First-principles data

Formula	Symmetry	System	Functional	Remark	Result
α-Al2O3	R-3c	Ca on Al's site next to Hf on Al's site, charge +2, spin 1, about C1 symmetry, nucleus: O with 4 Al at 1.88 to 2.16 Å and 1 O at 2.13 Å, 7.15 Å from the atom with the most spin	HSE06	-	¹⁷O A_iso -29.4 MHz; anisotropic part b of the ¹⁷O hyperfine interaction (A∥ = a_iso + 2b) -39.4 MHz; ¹⁷O C_Q -8.17 MHz; η 0.39; site spin magnetisation (Voronoi-cell integration) 0.477 electrons; N_s↑ − N_s↓ in the atom's PAW sphere 0.011 electrons
m-HfO2	-	zirconium–aluminum complex (Zr(Hf)–Al(Hf)), charge 0, spin 1/2, about C1 symmetry, nucleus: O with 1 Al at 2.12 Å and 2 Hf at 2.29 Å, with the most spin	HSE06	a lower, rearranged state exists	¹⁷O A_iso -49.8 MHz; anisotropic part b of the ¹⁷O hyperfine interaction (A∥ = a_iso + 2b) -128 MHz; ¹⁷O C_Q -14.4 MHz; η 0.24; site spin magnetisation (Voronoi-cell integration) 0.878 electrons; N_s↑ − N_s↓ in the atom's PAW sphere 0.013 electrons
monoclinic ZrO2	-	silicon–niobium complex (Si(Zr)–Nb(Zr)), charge -1, spin 1, about C1 symmetry, nucleus: O with 2 Zr at 2.04 to 2.12 Å and 1 Nb at 2.18 Å, 2.18 Å from the atom with the most spin	PBEsol on HSE06 geometries	-	¹⁷O A_iso 1.42 MHz; anisotropic part b of the ¹⁷O hyperfine interaction (A∥ = a_iso + 2b) 1.74 MHz; ¹⁷O C_Q 1.13 MHz; site spin magnetisation (Voronoi-cell integration) 0.054 electrons
HfZrO4	Pc	Al on Zr's site next to W on Hf's site, polar orthorhombic phase, Hf and Zr in alternate (001) planes, charge 0, spin 1/2, about C1 symmetry, nucleus: O with 1 W at 2.06 Å, 2 Zr at 2.12 to 2.24 Å, 1 Hf at 2.35 Å and 1 O at 2.37 Å, 2.06 Å from the atom with the most spin	PBEsol on HSE06 geometries	-	¹⁷O A_iso 0.83 MHz; anisotropic part b of the ¹⁷O hyperfine interaction (A∥ = a_iso + 2b) -5.76 MHz; ¹⁷O C_Q -2.86 MHz; site spin magnetisation (Voronoi-cell integration) 0.044 electrons